Calculated properties

SrMnZn₃ (space group Pm3̄m, #221) / DFT (PBEsol) (remark: not the ground state) / bulk modulus 45 GPa
SrCa₂Te₃ (space group C2/m, #12), C2/m order / HSE06 hybrid DFT / energy difference ΔE with respect to the Immm ordered configuration -2.542 meV/atom
AgC4N3 (space group Ima2), +0.8% biaxial strain in the (010) plane / LC-ωPBE / calculated band gap Eg 10.03 eV
La₂Li₃AlSn₄ (space group P4̄m2, #115), on the lattice of La2Ag3AlSn4 / DFT-LDA / density of states within about 0.2 eV of the Fermi energy 0.139 states/eV per atom
Tl3SeO3F3 (space group R3m) / SevenNet-0 (machine-learned potential) / volume per atom 18.2 Å³/atom
PdSn₄ (space group Ccce, #68), +3% biaxial strain in the (001) plane / PET-OMAD-S (machine-learned potential) / E_strained − E_unstrained 11.75 meV/atom / average in-plane normal stress (+ tensile, − compressive) 2.567 GPa
Rh₈CuNi (space group P4/mmm, #123), at 16 GPa / DFT (PBEsol) / density of states within about 0.2 eV of the Fermi energy 1.251 states/eV per atom
MgHg3S4 (space group R3m), -1% uniaxial strain along [1-100] / PBEsol+D3 / calculated smallest valence-to-conduction band gap at the same k-point 0.188 eV